{"formula": "Sb adatom on free-standing O-doped 1H-MoTe2 monolayer (one upper-face Te replaced by O)", "xc": "r²SCAN+rVV10", "remark": "not checked against measurements; assumes that the spin changes freely", "energy barrier for penetration through the sheet from above, measured from the landing site [eV]": 2.41, "E_a for penetration of the sheet from below, from the landing site [eV]": 2.22}